First-principles data

vacuum-separated ZrO2 (110) slab containing 12 cation layers and constructed from the monoclinic structure (space group P21/c), before adsorption
functional: one-shot HSE06 on r2SCAN+rVV10 orbitals and geometries
remark: not checked against measurements; the k-mesh can miss a band edge
VBM depth below the mean vacuum level of the two faces: 6.79 eV
electron affinity averaged over both surfaces: 1.46 eV
calculated bandgap (counting any surface states): 5.32 eV

a free-standing (100) film of 6 cation layers cut from polar orthorhombic (Pca21) HfO2, polar axis c, with 1 × (O added as a peroxide) on each face per 25 Å² cell
functional: HSE06 on r2SCAN+rVV10 geometries
remark: not checked against measurements; the k-mesh can miss a band edge
VBM depth below the mean vacuum level of the two faces: 8.32 eV
electron affinity averaged over both surfaces: 2.45 eV
calculated bandgap (counting any surface states): 5.87 eV

substrate-free Hf0.5Zr0.5O2 film 6 cation layers thick, cut parallel to the (100) plane of the antipolar Pbca crystal, indexing cell 10.0 × 5.2 × 5.1 Å, alternate-plane Hf/Zr order, substitution per face: 2 NH for O per 27 Å²
functional: r2SCAN+rVV10
remark: the same calculation in HSE06 missed its lab check; sensitive to the arrangement of H; the k-mesh can miss a band edge
E_vac − E_VBM(bulk) averaged over both surfaces: 6.30 eV